r2SCAN run on W diffusion along the Σ9 (221)[1-10] symmetric tilt grain boundary in bcc Mo (remark: this method missed its lab check) finished: Em of the substitutional W–Mo vacancy pair along [1-10] = 1.69 eV, Em of the substitutional W–Mo vacancy pair along [11-4] = 2.25 eV, W interstitial/interstitialcy migration energy, [1-10] direction = 1.05 eV, W interstitial/interstitialcy migration energy, [11-4] direction = 2.63 eV